TiMo2NbO8 (Cmm2) by PBE → volume per atom 11.3 Å³/atom
GeNi6Si2 (P-62m) by PBE → volume per atom 11.4 Å³/atom
Hf4Ta3 (Imm2), at p = 12 GPa by AM05 → volume per atom 18.4 Å³/atom
Co3Ir3MoNb (Pm) by MACE-MPA-0 (machine-learned potential) → volume per atom 13.5 Å³/atom
Co7Ge6Ti4 (Im-3m), at p = 1.5 GPa by r2SCAN → volume per atom 12.8 Å³/atom
ordered Ge0.5Si0.5O2 (Cmmm), +1.6% axial strain in the [100] direction by PBE+D3 → volume per atom 9.0 Å³/atom
AlN8Sc6Y (Pm) by LDA → volume per atom 11.0 Å³/atom
Cu2MgS4Sn (P-3m1), at p = 4 GPa by PBE → volume per atom 21.3 Å³/atom